* NaLiFe₂Cl₈ (I4̄m2, No. 119): r2SCAN+U+rVV10 dNN(Fe–Cl) 2.20 Å, dNN(Li–Cl) 2.68 Å, dNN(Na–Cl) 2.72 Å
* Sc₅Al₂Sb (I4/mcm, No. 140): r2SCAN meta-GGA dNN(Sc–Al) 2.84 Å, dNN(Sc–Sb) 2.98 Å
* Sc₄Ru₃Cu (P4/mmm, No. 123): r2SCAN meta-GGA dNN(Sc–Ru) 2.75 Å, dNN(Sc–Cu) 2.79 Å
* C₈H₁₄CuN₄O₈ (P2₁/c, No. 14): r2SCAN+rVV10 dNN(O–H) 0.97 Å, dNN(N–H) 1.04 Å, dNN(C–H) 1.08 Å, dNN(C–O) 1.24 Å, shortest N–N distance 1.33 Å, dNN(C–N) 1.34 Å